[ωB97X-D3(BJ)] gaseous Ga(GeH3)Cl2, name: dichloro(germyl)gallium: Ga-Ge distance = 2.405 Å, Ga-Cl distance (center to ligand) = 2.136 Å, Cl-Ga-Cl angle = 113 degrees, smallest Cl-Ga-Ge angle = 123 degrees, largest Cl-Ga-Ge angle = 124 degrees